TiCrSe2 (space group P-3m1), (11-20) slab, 7.1 Å thin film
functional: GGA-PBE
computed E_gap: 0.00 eV